Simulation summary

Q: What does r2SCAN+rVV10 give for rhombohedral IrBiSe2 (R-3m)?
A: The calculated E_g is 0.00 eV.

Task: estimate the DFT (r2SCAN) result for IrBO3 (R-3c).
Answer: r2SCAN high-frequency relative permittivity 6.04

Task: estimate the DFT (r2SCAN) result for orthorhombic SnHfO4 (Pmmm) (temperature: 300, grain: 20).
Answer: maximum directional lattice thermal conductivity at room temperature from the Boltzmann transport equation with r2SCAN 37.03 W m⁻¹ K⁻¹, isotopically pure average lattice thermal conductivity at room temperature (r2SCAN, BTE) 27.39 W m⁻¹ K⁻¹, proportion of heat-carrying phonon scattering due to four-phonon interactions in an r2SCAN BTE calculation at room temperature 4.6 %, phonon MFP at 50% of cumulative κ_L at room temperature from the Boltzmann transport equation with r2SCAN 52.7 nm, lattice thermal conductivity along the a axis at room temperature from the Boltzmann transport equation with r2SCAN 22.94 W m⁻¹ K⁻¹ and b-axis lattice thermal conductivity at room temperature from the Boltzmann transport equation with r2SCAN 20.48 W m⁻¹ K⁻¹

Q: What does r2SCAN+rVV10 give for monoclinic Mo3Sb2Te3 (201) (C2/m) (remark: perhaps lowered by a distortion)?
A: The surface energy is 0.20 J/m2.